Calculated properties

CsAuF5 (C2/m) | HSE06 | density of states within about 0.2 eV of the Fermi level 0.049 states/eV per atom
MgHg2Sn2Se5 (R3m, No. 160) | PBEsol | density of states within about 0.2 eV of the Fermi level 0.196 states/eV per atom
MoRu2 (Cmcm, No. 63) | r2SCAN | density of states within about 0.2 eV of the Fermi level 0.951 states/eV per atom
NiRu2Al3 (P-3m1, No. 164) | HSE06 | density of states within about 0.2 eV of the Fermi level 0.184 states/eV per atom